[harmonic transition-state theory on rev-vdW-DF2] the reaction Al(N(CH3)2)(C2H5)* → Al(N(CH3)2)* + C2H5* on Al-terminated Al3Ta(110) (remark: this method missed its lab check on barriers; the saddle has no imaginary mode on a rigid slab): log10 of the forward rate constant in s⁻¹ (200 °C) = 3.1, log10 of the forward rate constant in s⁻¹ (300 °C) = 5.0, log10 of the forward rate constant in s⁻¹ (400 °C) = 6.3, log10 of the backward rate constant in s⁻¹ (300 °C, per site at unit coverages) = 11.8
[harmonic transition-state theory on rev-vdW-DF2] the reaction SiCl3I* → SiCl2I* + Cl* on Si-terminated IrSi(011) (axes b < a < c) (remark: this method missed its lab check on barriers; further bonds break past the saddle): log10 of the forward rate constant in s⁻¹ (200 °C) = 6.3, log10 of the forward rate constant in s⁻¹ (300 °C) = 7.4, log10 of the forward rate constant in s⁻¹ (400 °C) = 8.1, log10 of the backward rate constant in s⁻¹ (300 °C, per site at unit coverages) = -7.9, log10 of the reaction probability per collision from the gas (300 °C) = -4.1
[harmonic transition-state theory on optB88-vdW//rev-vdW-DF2] reaction Mo(N(CH3)2)4* → Mo(CH3NCH2)(N(CH3)2)3* + H* on Mo(110) precovered with 11.4 H per nm², supercell area of 1.75 nm² (remark: the same calculation in rev-vdW-DF2 missed its lab check on clean surfaces' barriers; may be too fast, as any rise to the separated fragments isn't counted): log10 of the forward rate constant in s⁻¹ (200 °C) = 6.1, log10 of the forward rate constant in s⁻¹ (300 °C) = 7.1, log10 of the forward rate constant in s⁻¹ (400 °C) = 7.8, log10 of the reaction probability per collision from the gas (300 °C, if the layer doesn't block it) = 0.0
[harmonic transition-state theory on rev-vdW-DF2] elementary step acac* + HCOOH* -> Hacac* + HCOO* on the Ru(10-15) surface, Hacac: acetylacetone (enol), acac: acetylacetonate (remark: this method missed its lab check on barriers; the barrier may be too low, as DFT didn't follow the whole path): log10 of the forward rate constant in s⁻¹ (200 °C, per site at unit coverages) = 10.0, log10 of the forward rate constant in s⁻¹ (300 °C, per site at unit coverages) = 10.4, log10 of the forward rate constant in s⁻¹ (400 °C, per site at unit coverages) = 10.7, log10 of the backward rate constant in s⁻¹ (300 °C, per site at unit coverages) = 5.0